First-principles data

DFT (PBEsol) gives a thin (010)-oriented layer of Nb3Pd (about 9 Å thick ({110} on the underlying cubic axes), with V for the outermost Nb) (remark: doubtful) a largest spin moment on one atom of 0.705 μB.
DFT (PBEsol) gives Nb2W2Mo(010) in Fmm2 (4.5 Å film) a density of states within about 0.2 eV of the Fermi level of 1.157 states/eV per atom.
r²SCAN+D3(BJ) gives a Sc_Al[0] center (site 1 of 2) in ordered Sc0.4In0.2Al0.4N in Imm2 (50-atom cell, from the pure elements) a defect formation energy of -1.53 eV.
PET-OMat-S (machine-learned potential) gives HgZn3S3Te in P3m1 a bulk modulus of 54 GPa.
DFT (r2SCAN) predicts that AuNiSb(110) in F-43m (8.5 Å film) has a mean distance to the nearest neighbour of 2.561 Å, a distance between the film's outermost nuclei of 6.449 Å and a shortest distance between two atoms of 2.547 Å.
r²SCAN-L predicts that tetragonal WO3 in P4/nmm has a calculated widest gap near the Fermi level of 0.737 eV and a calculated gap between filled and empty levels of 0.737 eV. When WO3 (P21/c) is measured, the band gap is 2.7 eV.
optB88-vdW gives a Ga_Cd center in ordered Cd0.25Hg0.75Se in I-42m (1 in 4) a calculated gap between filled and empty levels of 0.000 eV.
DFT (PBEsol) predicts that an atomically thin sheet of Ca2PbBr6 has an electron affinity of 3.41 eV.
r²SCAN+rVV10 predicts that IrAl3(001) in Cmcm (12.7 Å film) has a density of states within about 0.2 eV of the Fermi level of 0.360 states/eV per atom.
r²SCAN+rVV10 gives a V_O[0] center (6-fold site) in Na2TlFeO4 in P2/m (32-atom cell) a net spin moment of the cell of 0.000 μB and a largest spin moment on one atom of 3.983 μB.
DFT (PBEsol) gives the (10-10) surface of YScN2 in R-3m (6.7 Å film) a surface energy of 2.93 J/m².
hybrid DFT (HSE06) predicts that a Cu_i[0] center in InGa6P2As5 in Imm2 (28-atom cell, from the pure elements) (remark: doubtful: it includes the strain energy of another functional's geometry) has a defect formation energy of 2.17 eV.
r²SCAN+rVV10 predicts that a S_P center in SrGe2P2 in R-3m (1 in 14) has a lattice constant a of 3.905 Å, a lattice constant c of 24.96 Å, a mean distance from the doped site to its 3 nearest neighbours of 2.789 Å and a change in volume per atom of 0.640 %.
DFT (PBEsol) predicts that a V_P[0] center (next to 2 Ga and 2 In) in ordered In0.75Ga0.25P0.375As0.625 in P1 (32-atom cell, from the pure elements) has a defect formation energy of 2.51 eV.
OFR2 gives Ti substituting for Si in TaSi2 in P3212 (1 in 18) a density of states within about 0.4 eV of the Fermi level of 0.328 states/eV per atom.
DFT (PBEsol) gives vanadium at the Ta position (8-fold site) in Ta4Al3 in P6/mmm (1 in 16) a density of states within about 0.4 eV of the Fermi level of 0.761 states/eV per atom.
EV93 predicts that trirutile NiTa2O6(001) (18.0 Å film) has a largest spin moment on one atom of 1.642 μB.
PBEsol+U gives α-TeO2 a calculated widest gap near the Fermi level of 2.944 eV and a calculated gap between filled and empty levels of 2.944 eV. When TeO2 (P41212) is measured, the optical gap is 3.5 eV.
TM predicts that LaPtGe3(100) in I4mm (4.5 Å film) has a work function of 4.23 eV.
r²SCAN+SOC predicts that Au substituting for Ag in Mg2NiAg in P4/mmm (1 in 8) has a density of states within about 0.4 eV of the Fermi level of 0.404 states/eV per atom.
MACE-MPA-0 (machine-learned potential) gives a C_P center in ZnSnPSb in I212121 (1 in 8) a substitution energy of 2.80 eV.
DFT (r2SCAN) gives a V_In[0] center (site 1 of 2) in Sc3In2AlN6 in Pmm2 (48-atom cell) (remark: doubtful: the moment doesn't fit the electron count, so bands are partly filled on this k-mesh) a net spin moment of the cell of 1.285 μB and a largest spin moment on one atom of 0.119 μB.
r²SCAN+D3(BJ) gives an atomically thin sheet of Hf2TaSe6 in C2/m (1 layer) a mean distance to the nearest neighbour of 2.627 Å, a height between the outermost atoms of 3.196 Å, a lattice constant a of 3.659 Å and a lattice constant b of 19.06 Å.
HISS gives TiVO4 in P21/m a calculated gap between filled and empty levels of 4.016 eV and a largest spin moment on one atom of 0.791 μB.
DFT (LDA) predicts that Ba2InO4(001) in I4/mmm (13.1 Å film) has a work function of 4.09 eV.
PBEsol+DMFT gives a neutral Y-on-Au antisite (site 2 of 2) in YRhAu2 in I-4m2 (32-atom cell) a largest lasting moment of a d shell in the paramagnet of 0.052 μB and a largest instantaneous moment of a d shell of 1.159 μB.
DFT (r2SCAN) predicts that Ru8PtRh3 in C2 (far pair) has a density of states within about 0.4 eV of the Fermi level of 1.002 states/eV per atom and an interaction energy of the pair (negative for attraction) of 0.125 eV.
DFT (r2SCAN) gives a V_Hf[0] center in Hf3PtAl3Ge2 in P31m (27-atom cell) a mean outward shift of the defect site's first shell of neighbours of -0.015 Å and a largest shift of a host atom of 0.110 Å.
hybrid DFT (HSE06) predicts that BaZnOS(100) in Pca21 (12.5 Å film) has a surface energy of 0.35 J/m².
BLYP predicts that Zr2NiCu(010) in P21/m (6.2 Å film) (remark: doubtful: it includes the strain energy of another functional's geometry) has a surface energy of 1.56 J/m².
DFT (PBEsol) predicts that K2TlPO4 in I-42m has a mean electronic relative permittivity of 3.348, a long-wavelength refractive index (mean over directions) of 1.830 and a birefringence (extraordinary less ordinary index) of 0.114.
DFT (r2SCAN) predicts that a thin (100)-oriented layer of Ca3Mg2Al7 (about 14 Å thick (on the ordered crystal's own axes)) has a calculated band gap of 0.00 eV.